Simulation summary

At the r2SCAN level, O substituting for C (next to 2 Hf, 2 Nb and 2 Ta) in HfTaNb2C4 [Cmmm] (6.25% O) shows an electronic DOS in a window of about ±0.4 eV centered on the Fermi energy of 0.276 states/eV per atom.
At the rVV10 level, an As_S center (site 5 of 6) in NbSnS₃Se [Cm, No. 8] (sublattice concentration 1/18) shows an electronic DOS in a window of about ±0.4 eV centered on the Fermi energy of 0.308 states/eV per atom.
According to PBEsol, a neutral Si vacancy in CuGa2SiN4 [P-6m2] (32-atom cell) (remark: doubtful) has an electronic DOS in a window of about ±0.4 eV centered on the Fermi energy of 0.392 states/eV per atom.
At the optB88-vdW level, NbSiC₂ [P3m1, No. 156] shows an electronic DOS in a window of about ±0.4 eV centered on the Fermi energy of 0.363 states/eV per atom.